compound	system	functional	remark	highest harmonic wavenumber of the defect's atoms, with the host held [cm-1]	Bader charge of that Cl [e]
interstitial chlorine in amorphous indium gallium zinc oxide (In:Ga:Zn = 1:3:2)	charge -1, as a chloride ion, with Cl bonded to Ga at 2.35 Å, Ga at 2.55 Å	DFT-r2SCAN	a learned potential made the glass	256	-0.68